First-principles data

Within r2SCAN meta-GGA, Nb4C3As in No. 194 is found to have an average Bader charge of Nb of 1.66 e, an average Bader charge of C of -1.85 e and an average Bader charge of As of -1.08 e.

Within HSE06 hybrid DFT, Ag3FeV2O8 in No. 15 is found to have a calculated band gap of 2.82 eV.